First-principles data

We ran HSE06 on MoCa2Li3O6 (C2/m, monoclinic) and found that its sizes of the largest moments within atomic spheres (Mo) is 0.53 μB. When NaBO4H4 (P21/c, monoclinic) is calculated with r²SCAN+rVV10, the mean electron effective mass is 0.56 electron masses. We ran r²SCAN on Zn4Ag2Y (I4/mmm, tetragonal) and found that its formation energy is -0.23 eV per atom. We ran r²SCAN on Ni3TaS4 (P-43m, cubic) and found that its wavelength (dip in reflectance) is 580 nm and its reflectance (dip in reflectance) is 12 %. When Y5In2Sn (I4/mcm) is calculated with r²SCAN, the net spin moment (with spin-orbit coupling) is 0.97 μB per formula unit. When GaCu12Si3 (P4/mmm, tetragonal) is calculated with r²SCAN, the shear modulus is 64.1 GPa, the Young's modulus is 170 GPa, the Poisson ratio is 0.32, the density is 8.10 g/cm³, the hydrostatic bulk modulus is 160 GPa and the universal anisotropy index is 0.69. We ran r²SCAN on Mn8Si (Fmm2, orthorhombic) and found that its states at the Fermi level is 0.65 per eV per atom. We ran r²SCAN on Sr2Rh3Sn (R-3m) and found that its electrons per atom (filled shells, Rh 4d) is 8.7, its band centre from the Fermi level (filled shells, Rh 4d) is -1.82 eV, its electrons per atom (filled shells, Sn 5s) is 1.4, its band centre from the Fermi level (filled shells, Sn 5s) is -8.06 eV, its electrons per atom (filled shells, Sn 5p) is 3.0 and its band centre from the Fermi level (filled shells, Sn 5p) is -3.01 eV.